Simulation summary

[rev-vdW-DF2] the reaction Mo((CH3)3CN)(N(CH3)2)2* → Mo(N(CH3)2)2* + (CH3)3CN* on Mo(110) (remark: this method missed its lab check; the saddle has no imaginary mode on a rigid slab): reaction barrier measured from the adsorbed reactant = 0.72 eV
[optB88-vdW//rev-vdW-DF2] SiClF(ads) → SiCl(ads) + F(ads) on Si-terminated Mo5Si3(110) (remark: the same calculation in rev-vdW-DF2 missed its lab check): reaction barrier measured from the adsorbed reactant = 0.87 eV
[r²SCAN+rVV10//rev-vdW-DF2] surface reaction RuH(PF3)2_ads → RuH(PF3)_ads + PF3_ads over Ru(0001) (remark: the same calculation in rev-vdW-DF2 missed its lab check; a bond is so stretched that an adsorbate may be little more than its pieces; a ligand is bound by another atom than usual): reaction barrier measured from the adsorbed reactant = 0.02 eV
[r²SCAN+rVV10//rev-vdW-DF2] I dissociation step SiIOC(CH3)(CHC(CH3)(O))(ad) → SiOC(CH3)(CHC(CH3)(O))(ad) + I(ad) on the Si-terminated PtSi(011) slab (bulk cell with b < a < c) (remark: the same calculation in rev-vdW-DF2 missed its lab check): reaction barrier measured from the adsorbed reactant = 0.38 eV
[RPBE//rev-vdW-DF2] the reaction Ni(CH2CHCH)(Cp)* → Ni(Cp)* + CH2CHCH* on Al/Ni-terminated NiAl(110): reaction barrier measured from the adsorbed reactant = 0.13 eV
[r²SCAN+rVV10//rev-vdW-DF2] the reaction Ti(N(CH3)2)* → Ti(CH3NCH2)* + H* on Si/Ti-terminated Ti5Si3(0001) (remark: the same calculation in rev-vdW-DF2 missed its lab check; run without spin, with rev-vdW-DF2's change with spin added; the program warned about an electronic state): reaction barrier measured from the adsorbed reactant = 0.02 eV
[optB88-vdW//rev-vdW-DF2] the reaction CH2* → CH* + H* on W(110) (remark: the same calculation in rev-vdW-DF2 missed its lab check): reaction barrier measured from the adsorbed reactant = 0.22 eV
[rev-vdW-DF2] the reaction PH* → H* + P* on Si-terminated CoSi2(111) (remark: this method missed its lab check): reaction barrier measured from the adsorbed reactant = 0.62 eV
[RPBE//rev-vdW-DF2] CF3CO* → CF2CO* + F* on Rh(211): reaction barrier measured from the adsorbed reactant = 1.29 eV
[optB88-vdW//rev-vdW-DF2] formation of CH2* and OH* from CH2OH* on (021)-oriented C49-TiSi2 with silicon termination (axis convention a < c < b) (remark: the same calculation in rev-vdW-DF2 missed its lab check; the surface itself rearranges): reaction barrier measured from the adsorbed reactant = 0.84 eV
[rev-vdW-DF2] reaction Rh(acac)(CO)2* → Rh(CO)2* + acac* on Si-terminated MnP-type RhSi(011) (axes b < a < c), acac: acetylacetonate (remark: this method missed its lab check): reaction barrier measured from the adsorbed reactant = 0.10 eV, TS energy vs. gas-phase reactant = -2.81 eV
[rev-vdW-DF2] CH3CH(CH2)CH3 ligand loss from Al(CH3CH(CH2)CH3)(Me-amd)* to give Al(Me-amd)* and CH3CH(CH2)CH3* on the Al/Rh termination of RhAl(110), Me-amd: N,N'-dimethylacetamidinate (remark: this method missed its lab check): reaction barrier measured from the adsorbed reactant = 0.59 eV
[rev-vdW-DF2] splitting of CH2NCC* into CH2* + CCN* on the mixed nickel/silicon-terminated NiSi(111) surface (remark: this method missed its lab check): reaction barrier measured from the adsorbed reactant = 1.32 eV
[r²SCAN+rVV10//rev-vdW-DF2] elementary step CH3CHCHC(CH3)O* → CH3CCHC(CH3)O* + H* at the Al/Ir-terminated (110) surface of IrAl (remark: the same calculation in rev-vdW-DF2 missed its lab check): reaction barrier measured from the adsorbed reactant = 0.78 eV, TS energy vs. gas-phase reactant = -1.38 eV
[rev-vdW-DF2] elementary step cyclo[CCHCHCHCH]* ⟶ CHCHCHCCH* on the Si-terminated (111) facet of NiSi2 (remark: this method missed its lab check): reaction barrier measured from the adsorbed reactant = 1.97 eV
[RPBE//rev-vdW-DF2] the reaction Al(CH3CH(CH2)CH3)2(acac)* → Al(CH3CH(CH2)CH3)2* + acac* on Al-terminated θ-CuAl2(001), acac: acetylacetonate (remark: DFT didn't follow the whole path): reaction barrier measured from the adsorbed reactant = 1.30 eV, TS energy vs. gas-phase reactant = 1.39 eV
[r²SCAN+rVV10//rev-vdW-DF2] reaction Ir(EtCp)(chd)* → Ir(cyclo[C(CHCH3)CHCHCHCH])(chd)* + H* on Ir(111) precovered with 5.0 O per nm², 1.61 nm² cell, chd: 1,3-cyclohexadiene (remark: the same calculation in rev-vdW-DF2 missed its lab check on clean surfaces' barriers; an adsorbed state may be short-lived): reaction barrier measured from the adsorbed reactant = 0.49 eV
[optB88-vdW//rev-vdW-DF2] Al(CH3CH(CH2)CH3)(CH2CHCH2)* → Al(CH2CHCH2)* + CH3CH(CH2)CH3* over the Al/Co-terminated CoAl (110) surface (remark: the same calculation in rev-vdW-DF2 missed its lab check): reaction barrier measured from the adsorbed reactant = 1.17 eV
[rev-vdW-DF2] the reaction SiHN(CH3)2* → SiN(CH3)2* + H* on Ru/Si-terminated CsCl-type RuSi(110) (remark: this method missed its lab check): reaction barrier measured from the adsorbed reactant = 0.40 eV
[rev-vdW-DF2] surface reaction SiI(CH3)3_ads → SiI(CH3)2_ads + CH3_ads over Cu(111) (remark: this method missed its lab check; only an estimate, as no saddle converged): reaction barrier measured from the adsorbed reactant = 1.04 eV, TS energy vs. gas-phase reactant = 0.37 eV
[rev-vdW-DF2] CH3NHCH2C* → CH3NHCHC* + H* on Ni(111) (remark: this method missed its lab check): reaction barrier measured from the adsorbed reactant = 0.64 eV
[r²SCAN+rVV10//rev-vdW-DF2] the reaction CH3N* → CH3* + N* on Si-terminated tetragonal MoSi2(112) (remark: the same calculation in rev-vdW-DF2 missed its lab check): reaction barrier measured from the adsorbed reactant = 2.15 eV
[rev-vdW-DF2] the reaction SiHI3* → SiI3* + H* on Si-terminated Mo3Si(110) (remark: this method missed its lab check; it probably has a faster way to split; only an estimate, as no saddle converged): reaction barrier measured from the adsorbed reactant = 0.84 eV, TS energy vs. gas-phase reactant = -1.46 eV
[rev-vdW-DF2] elementary step Al(N(CH3)2)F* → N(CH3)2* + AlF* on Al3Ti(110) (Al termination) (remark: this method missed its lab check): reaction barrier measured from the adsorbed reactant = 0.94 eV